{"formula": "amorphous In-Zn-O with In:Zn = 5:1", "case": "In atom (bonded to 6 O; 3.32 Å from the defect) at an O vacancy with one H 2.1 Å away (charge -1; as H on metal; the missing O was bonded to 3 In; the metals nearest to the vacant site are In at 1.7 Å, In at 1.8 Å, In at 2.2 Å, In at 3.6 Å and In at 3.9 Å)", "xc": "HSE06 on r2SCAN geometries", "remark": "such values missed their lab check, which had only other elements; a learned potential made the glass; the structure isn't a minimum in HSE06; metals trap two of the electrons, and in HSE06 such forms are almost never as stable as charge +1", "¹¹⁵In NQCC (C_Q) [MHz]": 294}
{"formula": "OH-terminated α-cristobalite SiO2(101) with 4.9 single Si-OH groups per nm²", "case": "band of the antisymmetric Hf-Cl stretch of Cl bonded to Hf (mixed with the skeletal bend at Si bonded to four O; 2 modes per cell) at the reacting site after the step Si-O-H* + HfCl4 → Si-O-HfCl3* + HCl (earlier: SiCl4 binds at O-H and loses Cl as HCl, then H2O replaces the grafted group's Cl with OH, releasing HCl (three times)), supercell cross-section 1.6 nm²", "xc": "r2SCAN+rVV10", "remark": "such values missed their lab check in r2SCAN+rVV10; the product may have lower forms; less sure, as it couples to atoms that were held", "minimum harmonic wavenumber among the band's modes [cm⁻¹]": 340, "highest harmonic normal-mode frequency within the band [cm⁻¹]": 344}
{"formula": "reaction Ru(acac)3(g) + 2 CH3OH(g) → Ru(s) + Hacac(g) + 9/2 CH3CHO(g) + 3/2 CH2CO(g)", "case": "Hacac: acetylacetone (enol), acac: acetylacetonate", "xc": "r2SCAN+rVV10//rev-vdW-DF2", "remark": "this method missed its lab check, putting depositions too far uphill", "electronic energy of reaction [eV]": 3.90, "reaction free energy at 200 °C with each gas at 1 bar [eV]": -0.08, "reaction free energy at 300 °C with each gas at 1 bar [eV]": -0.80, "reaction free energy at 400 °C with each gas at 1 bar [eV]": -1.51}
{"formula": "monoclinic ZrO2(-111) hydroxylated to 4.5 bridged OH groups/nm²", "case": "surface Zr atom (bonded to 6 O, and to S of the adsorbate; 1.6 Å below the adsorbate-free surface's top heavy atom) beside intact adsorbed PhSH, at a coverage of 0.75/nm²", "xc": "r2SCAN ΔSCF on r2SCAN+rVV10 geometries", "remark": "its lab check passed, but had no case like this; its calibration, in a metal, may not carry over; at best metastable, as a reacted form is lower; less sure for a transition metal in a compound", "E_B(Zr 3d5/2) (adsorbate-free surface E_vac = 0, calibrated to one experimental line) [eV]": 185.80}
{"formula": "ZrB2", "sg": "P6/mmm", "case": "dissolved La, rich limits set by the pure elements or spontaneous vacancies, ignoring other compounds", "xc": "PBEsol on r2SCAN geometries", "remark": "the same calculation in r2SCAN missed its lab check; may not be converged with the cell's size; this route is in doubt", "equilibrium activation energy Q for diffusion via Zr vacancies in the Zr-rich limit, measured from its lowest-energy site [eV]": 11.64, "Q (V_Zr mechanism, equilibrium, B-rich, from the most stable site) [eV]": 8.40}
{"formula": "a-In–Ga–Zn–O with cation ratio In:Ga:Zn = 1:1:4", "case": "Zn atom (neighbours O at 1.97, 2.01 and 2.01 Å; H at 1.65 Å; nearest metal Zn at 2.57 Å; 1.65 Å from the defect) at an O vacancy holding one H (charge +1; as H on metal; the missing O was bonded to 1 In and 2 Zn; nearest metals Zn at 1.7 Å, Zn at 1.7 Å, Zn at 2.8 Å, In at 3.0 Å and In at 3.3 Å)", "xc": "r2SCAN ΔSCF", "remark": "not checked against measurements; a learned potential made the glass; includes a lasting rearrangement of the glass; without the cell's charged background, about 0.2 eV higher per unit of positive charge", "Zn 2p BE shift vs. mean Zn BE of the defect-free film [eV]": 0.23}
{"formula": "H elimination from adsorbed SiH4 to adsorbed SiH3 on Si-terminated PtSi(011) (lattice axes b < a < c) carrying 10.1 F/nm²", "case": "cell cross-section 1.58 nm^2", "xc": "RPBE//rev-vdW-DF2", "remark": "the layer has a lower arrangement that the search missed; the surface itself rearranges; counts from the reactant's rearranged layer; the top may be too high, as its layer is in a higher form than the reactant's; may include a further rebuilding of the surface; the barrier may be too low, as DFT didn't follow the whole path", "energy of the activated complex relative to the reactant in the gas phase [eV]": 1.66}
{"formula": "Si2N2O", "sg": "Cmc21", "case": "P on Si's site next to P on Si's site, charge +1, spin 1/2, about C1 symmetry, nucleus: N with 1 P at 1.67 Å and 2 Si at 1.75 Å, 1.67 Å from the atom with the most spin", "xc": "r2SCAN on HSE06 geometries", "remark": "this charge is never the stable one", "C_Q(¹⁴N) [MHz]": -2.82, "Voronoi spin population of the atom [electrons]": 0.066}